1. Pca2_1 ZrO2 (111) slab in vacuum (10 cation layers), polar along c, added OH⁻/H⁺ ion pairs at 1 per 46 Å² cell, anion on the positive face and cation on the negative: LDA on r²SCAN+rVV10 geometries (remark: not checked against measurements) specific surface energy (mean of both faces, relative to the crystal and free H2O at 0 K) 1.09 J m⁻², E − E_ref (ref.: bulk monoclinic P21/c with isolated H2O at 0 K) 196.5 meV per cation, polymorph energy of the bulk from which the slab was cut, measured from the monoclinic (P21/c) bulk 40.1 meV per cation, reaction energy relative to the bare film per pair of charges added to the surfaces, with uptake of H2O (negative if favorable) -3.414 eV